First-principles data

crystal  symmetry  case  method  result
indium gallium nitride (InGa2N3)  I-4m2  +3% uniaxial strain parallel to [001]  r²SCAN  mean ε_trans -1.073 %
CaZn2PBr3  Pm  -  r²SCAN  theoretical density 3.763 g/cm³; mean NN distance 2.480 Å; unit-cell parameter a 6.395 Å; lattice constant b 4.173 Å; lattice constant c 7.301 Å; ∠(a, c) of the conventional cell 90.07 °
magnesium beryllium sulfide (Mg2BeS3)  Cc  [010], [001] shear strain component = +1.5%  r²SCAN  lowest optical phonon frequency at Γ (imaginary shown as negative) 101.2 cm^-1; ε_∞ (isotropic average) 4.157; orientationally averaged refractive index in the long-wavelength limit 2.039
cadmium iron silicide (Cd2Fe3Si)  R-3m  -  HISS  lowest optical phonon frequency at Γ (imaginary shown as negative) 109.7 cm^-1